First-principles data

ωB97M-V/SMD//B3LYP-D4 predicts that the aqueous reaction in which H2O2 oxidizes the germanium cluster model GeH(GeH3)2-H at its Ge–H bond (single-step oxidation in 1 M etchant, 4 extra water molecules treated explicitly) (remark: this method missed its lab check) has a G(reactant complex) − G(separated reactants) at 25 °C of 26.7 kJ/mol and a Gibbs free energy of the product complex relative to the separated reactants at 25 °C of -336.5 kJ/mol.
DFT-r2SCAN predicts that F on O's site next to interstitial H in HfZrO4 (space group Pc) (polar orthorhombic phase, Hf and Zr in alternate (001) planes, charge 0, at a 3-fold site of O, C1 symmetry, local vibrational mode: the 2nd highest of 3) has a change in harmonic wavenumber upon deuteration at the defect's H site of -329.0 cm-1 and a harmonic frequency ratio r = ω(H)/ω(D) for deuterium substitution of the defect's hydrogen of 1.370.
harmonic transition-state theory on rev-vdW-DF2 gives the reaction WO(N(CH3)2)* → W(N(CH3)2)* + O* on W(110) (remark: this method missed its lab check on barriers) a log10 of the forward rate coefficient in s⁻¹ at 200 °C of 0.7, a log10 of the forward rate coefficient in s⁻¹ at 300 °C of 2.9, a log10 of the forward rate coefficient in s⁻¹ at 400 °C of 4.4 and a log10 of the backward rate constant in site⁻¹ s⁻¹ at 300 °C and unit coverages of 5.8.
transition-state theory on rev-vdW-DF2//r²SCAN+rVV10 (no better than guessing on published processes) predicts that the initial uptake of bis(ethylcyclopentadienyl)ruthenium after the inhibitor hexamethyldisilazane (100 Pa; a full layer wherever it stays) on bare TiN(100) surface relative to an amorphous Si3N4 surface with NH2 and NH densities of 4.3 and 4.3 nm⁻² (precursor partial pressure 10 Pa) (remark: this method missed its lab check on sticking probabilities; first steps on ideal surfaces, not a film's selectivity; one patch of a glass that a learned potential made; the limits are for a further step that takes 1 s or no time; the slab has a lower form; this approach missed its lab check on selectivity; uptake on Si3N4 is rough; uptake on TiN(100) is rough) has a lower limit of lg(r_TiN(100)/r_Si3N4) at 150 °C of 14.8, a lower limit of lg(r_TiN(100)/r_Si3N4) at 250 °C of 12.1, a lower limit of lg(r_TiN(100)/r_Si3N4) at 350 °C of 10.2, an upper limit of lg(R_TiN(100)/R_Si3N4) at T = 150 °C of 18.7, an upper limit of lg(R_TiN(100)/R_Si3N4) at T = 250 °C of 15.2 and an upper limit of lg(R_TiN(100)/R_Si3N4) at T = 350 °C of 12.9.
ωB97X-D3(BJ) predicts that gaseous Sn(OH)(dmamp) (name: (1-dimethylamino-2-methyl-2-propoxo)(hydroxo)tin) has a Hirshfeld partial charge on tin of 0.35 e, a Hirshfeld charge on the OH ligand of -0.28 e and a Hirshfeld charge on the 1-dimethylamino-2-methyl-2-propoxo ligand of -0.07 e.
DFT-r2SCAN predicts that interstitial O in RuSi (space group Pm-3m) (another low site, O next to 2 Si and 2 Ru, 1.60 Å from the nearest ideal Si site) has a partial charge on oxygen from Bader analysis of -1.54 e and an oxygen atomic volume V from Bader partitioning of 8.5 Å3.
rev-vdW-DF2 predicts that CH2CH(CH)O adsorbed on Mo(111) has a nearest surface Mo distance from adsorbate C of 2.22 Å, a nearest surface Mo distance from adsorbate O of 2.11 Å, a longest intra-adsorbate C-H bond length of 1.12 Å, a r(C–C) within the adsorbate of 1.54 Å and a length of the C–O bond in the adsorbed state of 1.49 Å.
DD-r²SCAN predicts that P on Si's site next to interstitial H in β-Si3N4 (space group P63/m) (net spin 0 μB at charge +2 and 1 μB at charge +1, in a metastable form at charge +2) (remark: it has rearranged away from the named sites; one charge is never the lowest (negative U); the pair isn't bound at some charges) has a (2+/+) CTL above the VBM of 3.64 eV and a (2+/+) CTL below the CBM of 3.31 eV.
r²SCAN-D4/SMD//B3LYP-D4 predicts that Si-Si bond cleavage by aqueous HF in the SiH(GeH3)2-SiH3 cluster model of SiGe (direct mechanism with no adduct intermediate, 3 additional explicit waters, etchant concentration 1 mol/L) (remark: this method missed its lab check) has an overall free-energy barrier ΔG‡ (25 °C, largest climb from the reactants or any earlier minimum) of 122.1 kJ/mol and a log10 of the Eyring rate constant per bond (s⁻¹) at 25 °C and 1 M etchant of -8.6.
r²SCAN+rVV10 predicts that Ta(NMe2)5 adsorbed on α-cristobalite SiO2(101) with 4.9 single silanols per nm² (molecular adsorption, coverage 0.61 nm⁻²) (remark: at best metastable, as a reacted form is lower in r2SCAN+rVV10) has a smallest H-acceptor separation among surface-donated O-H···N hydrogen bonds of 1.84 Å, a largest Ta-N bond length change upon adsorption of 0.071 Å and a largest C-N bond length change upon adsorption of 0.021 Å.
r²SCAN ΔSCF predicts that a Zn atom (neighbours O at 1.85, 1.90 and 1.93 Å; nearest metal Ga at 3.11 Å; 2.38 Å from the defect) at interstitial H (charge +1; as a hydroxyl; nearest metals Zn at 2.4 Å, Ga at 2.4 Å, In at 2.7 Å, Zn at 3.1 Å and In at 3.1 Å) in amorphous InGaZnO_x (In/Ga/Zn molar ratio 1/3/2) (remark: not checked against measurements; a learned potential made the glass; without the cell's charged background, about 0.2 eV higher per unit of positive charge) has a Zn 2p XPS binding energy shift vs. the mean over Zn atoms in the defect-free film of 0.88 eV.
transition-state theory on r²SCAN+rVV10 gives B2H6 adsorbed on OH-terminated amorphous Al2O3 (7.2 OH nm⁻²) (1.11 nm² supercell, gas pressure 10 Pa) (remark: not checked against measurements; includes a surface proton's move; one patch of a glass that a learned potential made; the slab has a lower form) a log10(equilibrium coverage) of the molecularly adsorbed species at 250 °C, as a fraction of sites and with reactions neglected of -6.5.